{"compound": "InGaZnO4 in the amorphous phase", "system": "In atom (with a share of the trapped electrons; neighbours O at 2.14, 2.18, 2.30 and 2.32 Å; nearest metal Ga at 2.61 Å; 1.52 Å from the defect) at an O vacancy holding one H (charge -1; as H on metal; the missing O was bonded to 1 In, 1 Ga and 1 Zn; nearest metals In at 1.5 Å, Ga at 1.6 Å, Ga at 2.6 Å, Ga at 3.5 Å and Ga at 3.6 Å)", "method": "r2SCAN", "remark": "a learned potential made the glass; the structure isn't a minimum in HSE06; metals trap two of the electrons, and in HSE06 such forms are almost never as stable as charge +1", "sphere-projected s population difference for the same atom (defective minus defect-free)": 0.12}